Simulation summary

* Al1 Ti4 [I4/m, #87]: r2SCAN-L formation energy per atom -0.19 eV per atom